Computed values

## Ba4CaTe5 (space group I4/mmm), +2.4% biaxial strain in the (110) plane, other dimensions held
r²SCAN results
strain energy Es: 11.68 meV per atom
mean in-plane normal stress in the tension-positive convention: 1.729 GPa